Computed values

r2SCAN gives the lanthanum oxide La2O3 (Pnma) (+0.5% biaxial strain in the (100) plane) an electron effective mass m* of 0.83 m_e.

PBEsol gives the zinc sulfide ZnS (P3m1) an electron effective mass m* of 0.17 m_e. Measurements on ZnS (phase not stated) find an electron mass of 0.28 m_e (at Γ).